First-principles data

According to DFT-PBE, magnesium germanium nitride [R-3m] has a hole effective mass (harmonic mean over directions) of 0.699 m₀, an arithmetic mean of the Voigt and Reuss shear moduli of 141.6 GPa, a Young's modulus (Voigt–Reuss–Hill average) of 338.6 GPa, an elastic modulus C11 of 425.4 GPa and an elastic modulus C12 of 108.0 GPa.
According to DFT-PBEsol, Li2H2SbCl [Pm] (at 7.5 GPa) has a volume per atom of 12.5 Å³ per atom.
According to DFT (r2SCAN), Sc2TaNbO8 [I-4] (-3% biaxial strain in the (001) plane) has an electron band mass of 3.11 m₀.
At the DFT (r2SCAN) level, Hf2MoN3 [P-3m1] shows an electronic density of states near the Fermi level (within about 0.2 eV) of 0.420 states/eV per atom.